Computed values

DFT-r2SCAN gives Zr4Ta2Si4C in C2/m a density of states N(E) averaged over approximately EF ± 0.4 eV of 0.412 states/eV per atom, a VRH shear modulus G of 52.28 GPa, a polycrystalline Young's modulus (Hill) of 133.9 GPa, an alloy formation enthalpy from the C2/m parent compounds Zr4Ta2C5 and Zr4Ta2Si5 of 41.59 meV/atom, a Poisson's ratio (Hill) of 0.281 and a polycrystalline longitudinal sound velocity of 4.997 km s⁻¹.